Computed values

NbMnPd14 (#123) was studied in PBEsol+DMFT, where its largest long-lived d-shell local moment in the paramagnetic state equals 3.863 μ_B and its largest instantaneous d-electron local moment equals 3.953 μ_B.
Within r2SCAN, Ag8Ga3 (#12) is found to have an electronic DOS in a window of about ±0.4 eV centered on the Fermi energy of 0.275 states/eV per atom.
Within HISS, a 2D form of In2SeS (#44) (1 layer) is found to have an electron affinity (EA) of 4.07 eV.
The Ba_i^{0} defect in Ba3TaSn2O9 (#123) (30-atom cell, from the pure elements) was studied in PBEsol, where its ΔEf equals 9.37 eV.
Within HSE06, the Va_Y^{0} defect in Y2AgCu4Ga3 (#115) (30-atom cell, from the pure elements) (remark: doubtful: it includes the strain energy of another functional's geometry) is found to have a ΔEf of 4.00 eV.
The Va_C^{0} defect in manganese carbonate (#13) (40-atom cell) was studied in PBEsol+U (remark: not the ground state), where its net magnetic moment of the simulation cell (spin only) equals 36 μ_B and its maximum spin magnetic moment on a single atom equals 4.663 μ_B.
Within PBEsol, the Va_Ti^{0} defect (site 2 of 4) in Ti7CuAl6 (#10) (28-atom cell) is found to have an electronic DOS in a window of about ±0.4 eV centered on the Fermi energy of 0.922 states/eV per atom.
Within PBEsol, the Va_Rh^{0} defect in HfRh2Zn (#123) (32-atom cell, from the pure elements) is found to have a ΔEf of 2.86 eV.
Within PET-MAD-S 1.6 (machine-learned potential), the (100) surface of HfTi2Ga2 (P4/mbm) (3.6 Å film) is found to have a surface energy per unit area of 2.20 J/m^2.
Within N12, the Ti_Zr defect in Zr4NbC4 (#87) (1 in 16) (remark: doubtful: it includes the strain energy of another functional's geometry) is found to have an energy of substitution of 0.36 eV.
Within MS-PBEl, InGeTe2 (R-3m) (remark: doubtful: it includes the strain energy of another functional's geometry) is found to have a ΔHf of -0.15 eV/atom.
Ba2ZrSnO6 (#225) was studied in r2SCAN, where its cell parameter a equals 8.331 angstrom.